NaCaYF6 in P3, neutral H interstitial, 27-atom cell by AM05 => net spin magnetisation per cell 1 μB, largest atomic spin magnetic moment 0.368 μB
MgCdCoAs2O8 in P1 by TASK => largest atomic spin magnetic moment 2.728 μB
Sc3AlTe6 in R-3 by HSE => computed band gap 0.78 eV
BaSiF6 (barium hexafluorosilicate) in Fm-3m, (001) face, thickness t = 12.8 Å by LDA => E_vac − E_CBM 2.22 eV
Nb4RhPt3 in P4/mmm, substitutional Ti impurity at the Nb site (Ti_Nb) (next to 4 Nb and 8 Pt), 1 of 16 replaced by GGA-PBEsol => near-Fermi-level density of states (DOS, window half-width ≈ 0.4 eV) 0.700 states/eV per atom
Na2CaP2O7 (sodium calcium pyrophosphate) in P-1, neutral missing P atom (v_P) (site 1 of 2), 48-atom host supercell by GGA-PBEsol => mean radial displacement of the defect's first coordination shell (positive outward) -0.218 angstrom, maximum atomic displacement in the host lattice 0.480 angstrom
Mg2MnGaN4(110) surface in Pmn2_1, thickness t = 8.5 Å by r²SCAN => specific surface energy 1.38 J/m2
Ba2HfZrSn4O14 in C2 by r²SCAN (remark: doubtful) => direction-averaged hole mass mh (harmonic mean) 3.380 m0